Formula  Symmetry  System  Method  Lowest q = 0 optical phonon frequency ν_opt (minus sign if imaginary) [cm-1]
TiS  P-6m2  -1% uniaxial strain along [0001]  PET-OMAD-S (machine-learned potential)  367.7